DFT results

Formula & Symmetry & Method & Remark & Energy of mixing from BeTe and BeO in the F-43m structure [meV/atom] \\
\hline
Be4 O1 Te3 & P$\bar{4}$3m, cubic & rMS-RPBEl & - & 405.6 \\
Be4 O3 Te1 & P$\bar{4}$3m, cubic & PET-OMat-S (machine-learned potential) & doubtful: the cell and its end members may not have kept one structure & 722.4 \\